First-principles data

crystal	symmetry	system	method	remark	result
NbAuAl	P-6m2, #187	same cell size and shape as HfAuAl	GAM	-	density of states within about 0.2 eV of the Fermi level 0.721 states/eV per atom; mean Fermi velocity 2.419 10⁵ m/s; Drude plasma energy (mean over directions) 2.620 eV; Drude plasma energy (in the basal plane) 2.666 eV; Drude plasma energy (along c) 2.525 eV; resistivity times mean free path, ρλ (mean over directions) 18.10 10⁻¹⁶ Ω m²
Ir<sub>2</sub>PdZn<sub>4</sub>	I4/mmm, #139	-	optB86b-vdW	-	density of states within about 0.2 eV of the Fermi level 0.218 states/eV per atom
Ta<sub>3</sub>C<sub>2</sub>	R-3m, #166	-	r²SCAN+rVV10	-	density of states within about 0.2 eV of the Fermi level 0.267 states/eV per atom
TiNbAl	Imm2, #44	-	r²SCAN+SOC	-	density of states within about 0.2 eV of the Fermi level 0.921 states/eV per atom; mean Fermi velocity 3.100 10⁵ m/s
CaAg<sub>2</sub>GaGe	I4mm, #107	same cell size and shape as SrAg<sub>2</sub>GaGe	LDA+U	-	density of states within about 0.2 eV of the Fermi level 0.404 states/eV per atom
BaLa<sub>3</sub>Zn<sub>2</sub>	P4mm, #99	-	HSE06	doubtful	density of states within about 0.2 eV of the Fermi level 0.611 states/eV per atom
copper germanium telluride (Cu<sub>2</sub>GeTe<sub>3</sub>)	Imm2, #44	uniaxially strained by -1.5% along [001]	HISS	-	density of states within about 0.2 eV of the Fermi level 0.034 states/eV per atom
VTi<sub>3</sub>Si<sub>2</sub>Ge<sub>2</sub>	Pm, #6	same cell size and shape as ZrTi<sub>3</sub>Si<sub>2</sub>Ge<sub>2</sub>	r2SCAN	-	density of states within about 0.2 eV of the Fermi level 0.628 states/eV per atom
TiZn<sub>2</sub>	P-3m1, #164	same cell size and shape as ScZn<sub>2</sub>	r2SCAN	-	density of states within about 0.2 eV of the Fermi level 0.656 states/eV per atom; Drude plasma energy (mean over directions) 2.891 eV; Drude plasma energy (in the basal plane) 2.999 eV; Drude plasma energy (along c) 2.663 eV; resistivity times mean free path, ρλ (mean over directions) 17.59 10⁻¹⁶ Ω m²; resistivity times mean free path, ρλ (in the basal plane) 16.27 10⁻¹⁶ Ω m²
TiPt<sub>2</sub>Ag	I4/mmm, #139	-	HSE06	-	density of states within about 0.2 eV of the Fermi level 0.351 states/eV per atom; mean Fermi velocity 5.972 10⁵ m/s; shear modulus (Hill average) 86.60 GPa; Young's modulus (Hill average) 228.7 GPa; elastic constant C11 270.6 GPa; elastic constant C12 178.7 GPa
LaCuSn	F-43m	-	PBEsol	-	density of states within about 0.2 eV of the Fermi level 0.127 states/eV per atom; shear modulus (Hill average) 36.66 GPa; Young's modulus (Hill average) 94.32 GPa; elastic constant C11 156.2 GPa; elastic constant C12 32.29 GPa; elastic constant C44 25.43 GPa
Hf<sub>4</sub>RhZn	P4/mmm, #123	-	r2SCAN	-	density of states within about 0.2 eV of the Fermi level 0.565 states/eV per atom
Ni<sub>3</sub>In<sub>2</sub>Se<sub>2</sub>	R-3m, #166	under 4 GPa pressure	GAM	-	density of states within about 0.2 eV of the Fermi level 0.520 states/eV per atom
LaIrP	I41md	-	LDA	-	density of states within about 0.2 eV of the Fermi level 0.598 states/eV per atom
ZrCu<sub>3</sub>S<sub>4</sub>	P-43m, #215	-	PBEsol	doubtful: the average over energy may be far from the value at the Fermi level itself, and can even change the other way	density of states within about 0.2 eV of the Fermi level 0.976 states/eV per atom
tantalum digermanide (TaGe<sub>2</sub>)	Fddd, #70	-	r2SCAN	-	density of states within about 0.2 eV of the Fermi level 0.293 states/eV per atom; Drude plasma energy (mean over directions) 4.134 eV; resistivity times mean free path, ρλ (mean over directions) 18.77 10⁻¹⁶ Ω m²